Calculated properties

r2SCAN gives an In atom (neighbours O at 2.11, 2.14, 2.25, 2.34, 2.38 and 2.41 Å; nearest metal Ga at 3.17 Å; 5.49 Å from the defect) at an O vacancy (charge +1; the missing O was bonded to 3 In and 1 Zn; nearest metals In at 2.2 Å, In at 2.2 Å, Zn at 2.7 Å, In at 2.8 Å and Zn at 3.7 Å) in amorphous In-Ga-Zn oxide (In:Ga:Zn = 10:1:1) (remark: not checked against measurements; a learned potential made the glass; this method's Ga and In couplings were 30 to 70% too small in two measured radicals; the isotropic part lacks core polarization; this form is never the stable one in HSE06) a ¹¹⁵In isotropic hyperfine coupling constant of 79.7 MHz, a principal value of A(¹¹⁵In) with the smallest magnitude of 78.9 MHz, a middle eigenvalue of the In-115 hyperfine matrix (ordered by magnitude) of 79.0 MHz and a largest-magnitude eigenvalue of the In-115 hyperfine matrix of 81.0 MHz. rev-vdW-DF2 gives the reaction RuF* + H* → Ru* + HF* on Ru(0001) (remark: this method missed its lab check; the saddle is only one stage's, and another may be higher; DFT didn't follow the whole path) an activation energy relative to the separately adsorbed reactants of 1.60 eV.